When cadmium metaphosphate (space group C2/c) (keeping the ZnP2O6 lattice) is calculated with r²SCAN, the computed minimum vertical band gap is 5.216 eV.
When SiSn (space group Imm2) is calculated with PBE, the V/N is 28 Å³ per atom.
We ran GFN1-xTB (tight binding) on InAl3PAs3 (space group Pm) (uniaxial [001] strain of -2.4%) and found that its strain energy is 1.900 meV per atom and its uniaxial tensile stress (negative in compression) is -1.053 GPa.
We ran PBE on tin dioxide (space group C2/c) and found that its heat of formation is -1.4 eV/atom. In experiments on SnO2 (tetragonal, P42/mnm), the formation enthalpy is -577.63 kJ/mol, or -1.9956 eV/atom (298 K).
When IrAg (space group P-6m2) (keeping the CoAg lattice) is calculated with RPBE, the electronic DOS in a window of about ±0.2 eV centered on the Fermi energy is 1.272 states/eV per atom and the highest spin magnetic moment among all atomic sites is 0.000 μ_B.
When Hf4CN3 (space group Cmmm) is calculated with revTPSS, the electronic DOS in a window of about ±0.2 eV centered on the Fermi energy is 0.251 states/eV per atom.
We ran PET-OMat-S (machine-learned potential) on yttrium disilicate (space group P2_1/m) (uniaxial [100] strain of -1%) and found that its strain energy is 0.455 meV per atom and its uniaxial tensile stress (negative in compression) is -1.082 GPa.
We ran PBEsol on CaIn2Si2 (space group P4mm) (biaxial ε∥ = +1%, (001) plane) (remark: doubtful) and found that its electronic DOS in a window of about ±0.2 eV centered on the Fermi energy is 0.179 states/eV per atom.
When ZrV2SSe5 (space group P3m1) is calculated with HSEsol, the computed VBM–CBM gap is 0.0 eV.
When γ-sodium ferrite (P212121 before optimization) is calculated with optB86b-vdW (remark: not the ground state; doubtful: it includes the strain energy of another functional's geometry), the heat of formation is -1.5 eV/atom. Experiment gives Na2Fe2O4 (phase not stated) a formation enthalpy of -1330.5 kJ/mol (298 K).
When B19 WIr (space group Pmma) is calculated with PBE (remark: doubtful), the avg. Fermi velocity vF is 5.531 10⁵ m/s.
When Li2AuIn (space group F-43m) is calculated with PBE, the electronic DOS in a window of about ±0.2 eV centered on the Fermi energy is 0.313 states/eV per atom and the avg. Fermi velocity vF is 10.39 10⁵ m/s.
When Mg4PbSiO8 (space group F-43m) (biaxial ε∥ = +3%, (111) plane) is calculated with HSE06@PBE, the computed minimum vertical band gap is 3.052 eV.
When ZrTi7N4 (space group Amm2) is calculated with GFN1-xTB (tight binding), the lowest ω_opt(Γ) (< 0 if imaginary) is -125.4 cm^-1.
We ran PBE0 on ScGa4Al3N8 (space group Pm) (-3% uniaxial strain along [100]) and found that its computed minimum vertical band gap is 4.586 eV.
When AgMo3 (space group Pm-3m) is calculated with PET-OMAD-S (machine-learned potential) (remark: without LO-TO splitting), the highest-frequency Γ mode without LO–TO splitting is 237 cm^-1.
We ran PBE on Cs2AuBiBr6 (space group P4/mmm) (remark: doubtful) and found that its electronic DOS in a window of about ±0.2 eV centered on the Fermi energy is 0.148 states/eV per atom.
We ran HSE06@PBE on NaInI2O6 (space group Pc) (biaxial ε∥ = +1.5%, (001) plane) and found that its computed VBM–CBM gap is 1.7 eV.
We ran PET-OMAD-S (machine-learned potential) on InGaAlAs3 (space group Cm) (Cm atomic arrangement with 57% mixed pairs) and found that its heat of formation is -0.3 eV/atom.
We ran PBEsol on Li8TiO6 (space group R-3) and found that its lowest ω_opt(Γ) (< 0 if imaginary) is 208.6 cm^-1, its mean high-frequency relative permittivity is 3.785, its isotropically averaged refractive index n(λ → ∞) is 1.946 and its birefringence Δn (ne − no) is 0.028.
We ran r²SCAN on BaAlGe (space group P-6m2) and found that its V/N is 28 Å³ per atom.
When MgCuO2 (space group P3m1) (P3m1 order with 38% unlike pairs) is calculated with LDA (remark: doubtful), the V/N is 11 Å³ per atom.
We ran PBE0@PBE on rutile-type zinc fluoride (biaxial ε∥ = +1.6%, (001) plane) and found that its computed minimum vertical band gap is 6.917 eV. Experiment gives unstrained ZnF2 (P42/mnm) a band gap of 7.0 eV.
When WRu2 (space group P-3m1) (keeping the WMo2 lattice) is calculated with LDA, the electronic DOS in a window of about ±0.2 eV centered on the Fermi energy is 0.950 states/eV per atom and the avg. Fermi velocity vF is 3.672 10⁵ m/s.